crystal	space group	case	functional	remark	result
β-ZrF₄(100) with one ZrF₄ adunit	-	reaction Zr* + 4 F* + 2 Hhfac(g) → ZrF2(hfac)2(g) + 2 HF(g) at the added Zr atom (originally bonded to 6 F), 1.54 nm² cell	rev-vdW-DF2//r²SCAN+rVV10	r2SCAN+rVV10 missed its lab check on which materials etch	overall reaction energy per atom removed 1.13 eV
a-Al₂O₃ with a surface OH coverage of 7.2 per nm²	-	reaction O-H* + Mo(NtBu)2(NMe2)2 → O-Mo(NtBu)2(NMe2)* + HNMe2 (Mo(NtBu)2(NMe2)2 = bis(tert-butylimido)bis(dimethylamido)molybdenum) at a full inhibitor layer of bis(dimethylamino)dimethylsilane (bound by SiMe2(NMe2)2 + H* → SiC4H12N* + C2H7N; 1.8 per nm²), less one molecule per cell,, 1.11 nm² cell, gas at 10 Pa	transition-state theory on optB88-vdW//r²SCAN+rVV10	not checked against measurements; crowded by its periodic images; from a constrained structure, not a true saddle; one patch of a glass that a learned potential made; the slab has a lower form; the top may be a constrained point on the way into the layer; with estimated vibrations	log10 of the net rate per site in s⁻¹, ignoring competing reactions (150 °C) 1.8; log10 of the net rate per site in s⁻¹, ignoring competing reactions (250 °C) 2.7; log10 of the net rate per site in s⁻¹, ignoring competing reactions (350 °C) 1.7
wurtzite cadmium selenide	-	Si substituting for Se (SiSe), with the pure elements as reservoirs	DFT-HSE06	not checked against measurements	formation energy with Fermi level in mid gap 4.33 eV; most stable charge with Fermi level in mid gap 2 e; formation energy with Fermi level at valence band top (charge +4) 2.03 eV; formation energy with Fermi level at valence band top (charge +3) 2.38 eV; formation energy with Fermi level at valence band top (charge +2) 2.75 eV; formation energy with Fermi level at valence band top (charge 0) 4.39 eV
Mo native oxide, modeled as a-MoO₃ with 4.1 OH/nm²	-	tricarbonyl(cycloheptatriene)molybdenum adsorbed, 1.46 nm² cell	optB88-vdW//r²SCAN+rVV10	not checked against measurements; an electron probably moves on adsorption; one patch of a glass that a learned potential made	molecular adsorption energy (negative if bound) -1.36 eV
polar orthorhombic (Pca21) HfO2 with Dy on 6.25% of the cation sites and compensating vacancies on 1.56% of the O sites	-	stress-free, one quasi-random Hf30Dy2O63 cell, single domain, axis 1 the long one and 3 along the polarization as counted from fluorite	DFT (LDA)	not checked against measurements	piezoelectric constant e33 -1.42 C/m²; piezoelectric constant e31 -1.04 C/m²; piezoelectric constant e32 -1.33 C/m²; piezoelectric constant e15 -0.11 C/m²; piezoelectric constant e24 0.68 C/m²
the gas-phase dissociation CHCl2Br → CHCl2 + Br	-	-	ωB97M-V//ωB97X-D3(BJ)	not checked against measurements	bond dissociation energy at 0 K 2.44 eV
SiGe	F-43m	recoiling Ge atom, bonded to 4 Si, 144-atom cell at 0 K, kicked about 3° off [111], 68° from pointing at a bonded neighbour, on a line that passes 2.1 Å from the Si atom 4.1 Å ahead	r²SCAN molecular dynamics	-	greatest kinetic energy of any other atom (after a recoil of 6.91 eV) 1.8 eV; greatest kinetic energy of any other atom (after a recoil of 8.29 eV) 2.6 eV; greatest kinetic energy of any other atom (after a recoil of 9.95 eV) 3.2 eV; greatest kinetic energy of any other atom (after a recoil of 11.9 eV) 0.5 eV; greatest kinetic energy of any other atom (after a recoil of 13.1 eV) 0.6 eV; greatest kinetic energy of any other atom (after a recoil of 14.3 eV) 0.9 eV
Cl abstraction from SiCl₃N(C(CH₃)(NCH₃))(CH₃)* by the Si-terminated IrSi(011) surface (lattice constants b < a < c) to give SiCl₂N(C(CH₃)(NCH₃))(CH₃)* and Cl*	-	-	rev-vdW-DF2	this method missed its lab check; DFT didn't follow the whole path	energy of the transition state relative to the gas-phase reactant -0.95 eV
bare W(110) surface	-	reaction SiPh(OMe)3 → C9H13O3Si* + H* (by C-H scission; SiPh(OMe)3 = trimethoxy(phenyl)silane), 1.13 nm² cell, gas at 10 Pa	transition-state theory on r²SCAN+rVV10	this method missed its lab check on sticking probabilities; assumes that the H is carried off; crowded by its periodic images; with estimated vibrations	log10 of the net rate per site in s⁻¹, ignoring competing reactions (150 °C) 3.2; log10 of the net rate per site in s⁻¹, ignoring competing reactions (250 °C) 4.2; log10 of the net rate per site in s⁻¹, ignoring competing reactions (350 °C) 4.2; log10 of the net rate per site in s⁻¹, ignoring competing reactions (450 °C) 4.1
a-InGaZnO₄ at a low density of 4.75 g/cm³	-	O atom (bonded to 2 In and 1 Zn; 2.66 Å from the defect) at an O vacancy holding one H (charge -1; as H on metal; the missing O was bonded to 3 In; nearest metals In at 2.0 Å, In at 2.2 Å, In at 2.3 Å, Ga at 3.2 Å and Zn at 3.6 Å)	DFT-r2SCAN	such values missed their lab check; a learned potential made the glass; it may ionize in a larger cell; metals trap two of the electrons, and in HSE06 such forms are almost never as stable as charge +1	quadrupole coupling C_Q of ¹⁷O 4.41 MHz; field-gradient asymmetry η 0.21
bare Ru(0001) surface	-	reaction C6H13S* + H2O → HexSH + OH* at a full inhibitor layer of hexanethiol (bound by HexSH → C6H13S* + ½ H2; 5.7 per nm²), 1.57 nm² cell	optB88-vdW//r²SCAN+rVV10	r2SCAN+rVV10 missed its lab check on layers' densities and losses	reaction energy (from the separated reactants to the adsorbed products) 0.77 eV; reaction energy (from the separated reactants to the separated products) 2.72 eV; reaction energy (from the separated reactants to the separated products, with the surface annealed) 2.42 eV; desorption energy of the gaseous product 1.94 eV
gas-phase dissociative electron attachment e⁻ + RuMeCl → RuMe + Cl⁻	-	-	B2GP-PLYP-D3(BJ)//ωB97X-D3(BJ)	not checked against measurements; a ground state's spin is unsure	thermochemical threshold energy at 0 K 0.11 eV
La/Al co-substituted Sr₄Ti₃O₁₀ (Ruddlesden-Popper phase, 2 La replacing Sr and 2 Al replacing Ti in 2 f.u.)	-	lowest arrangement found, stress-free, space group P1, the ideal Ruddlesden-Popper cell's axes a ≤ b, single domain at 0 K and fixed strain	DFT (LDA)	the same calculation in r2SCAN+rVV10 missed its lab check; functionals disagree on whether it's polar; the cell is polar, so this may be a frozen ferroelectric's response; its symmetry isn't settled	mean static permittivity 40.2; static permittivity along a 48.6; static permittivity along b 48.7; static permittivity along c 23.4
gas-phase unimolecular decomposition of the CoF₂(OH) cation to the CoF₂ cation and neutral OH	-	-	ωB97M-V//ωB97X-D3(BJ)	not checked against measurements; a ground state's spin is unsure	dissociation energy at 0 K 1.68 eV
methylated amorphous SiO₂ with 2.8 Si-CH₃/nm² and 1.4 OH/nm² (model of SiOCH)	-	reaction O-H* + Ru(tmm)(CO)3 → O-Ru(CO)3(tmm·H)* (Ru(tmm)(CO)3 = tricarbonyl(trimethylenemethane)ruthenium) at a full inhibitor layer of tris(dimethylamino)(methyl)silane (bound by SiMe(NMe2)3 + H* → SiC5H15N2* + C2H7N; 0.7 per nm²), 1.45 nm² cell	HSE06-D3(BJ)//r²SCAN+rVV10	not checked against measurements; one patch of a glass that a learned potential made; the slab may have a lower form	transition-state energy (relative to the separated reactants) 1.25 eV; activation barrier (from the adsorbed state) 1.89 eV; shift of the transition-state energy by the inhibitor (inhibited less uninhibited surface, each at its best site) 0.81 eV; reaction energy (from the separated reactants to the adsorbed products) 0.32 eV
bond-breaking step that turns adsorbed HCO into adsorbed CO plus hydrogen adatom on N/Ti-terminated TiN(100)	-	-	rev-vdW-DF2	-	C-H distance in the transition state (breaking bond) 1.67 Å; magnitude of the transition state's imaginary frequency (rigid slab) 419 cm-1; net Bader charge on the adsorbate in the transition state -0.61 e; zero-point correction to the forward barrier -0.19 eV